- trigonal GaBPSb [P3m1], -0.8% biaxial strain parallel to (10-10): PET-MAD-S 1.6 (machine-learned potential) strain energy 1.544 meV per atom, avg. in-plane stress (+ = tension) -1.698 GPa